## Sn₂Ag₂Ba₃, (001)-oriented slab, about 8 Å thick (on the ordered crystal's own axes)
rMS-RPBEl results
work function: 2.48 eV

## Y₈CP₃Se₃ (R-3m, no. 166), point defect Zr_Y (6-fold site), 1 in 16
HSE06 results
density of states within about 0.4 eV of the Fermi level: 0.387 states/eV per atom

## CrFeSi (F-43m), Bi substituting for Si, 1 in 16
r²SCAN+rVV10 results
remark: doubtful: the moment doesn't fit the electron count, so bands are partly filled on this k-mesh
calculated gap between filled and empty levels: 0.000 eV

## HgMnRb₂Cl₆ (R-3, no. 148)
PBEsol results
remark: not the ground state
calculated band gap: 0.00 eV

## ReCs₃O₄ (Imm2, no. 44), point defect As_O (5-fold site), 6.25% As
HSE06 results
remark: doubtful: differences from other cells or methods may come from unequal k-meshes, smearings or other settings
largest spin moment on one atom: 0.394 μB

## KMnCl3 (P4/mbm)
PET-OMat-S (machine-learned potential) results
remark: not the ground state
volume: 25.4 Å³/atom

## Y2IrNi3As4 (P-4m2), neutral Ir interstitial, 30-atom cell, from the pure elements
SevenNet-l3i5 (machine-learned potential) results
remark: doubtful: a label or description may not fit the structure that was computed
formation energy: 1.63 eV

## Ti4Co3IrGe4 (Pm)
r²SCAN results
formation energy: -0.62 eV/atom

## ZrTiGe2O8 (Cm), neutral H interstitial, 36-atom cell
PBEsol results
remark: doubtful: the moment doesn't fit the electron count, so bands are partly filled on this k-mesh
net spin moment of the cell: 0.778 μB
largest spin moment on one atom: 0.305 μB

## Pt₂Hf₂Se₅Te₃ (Pm, no. 6)
MS1 results
density of states within about 0.4 eV of the Fermi level: 0.201 states/eV per atom

## Ag5Sn (Cmmm)
r²SCAN results
volume: 18.3 Å³/atom

## Cd3Zn2S5 (C2), (100) surface, 13.4 Å film
HSE06 results
surface energy: 0.84 J/m2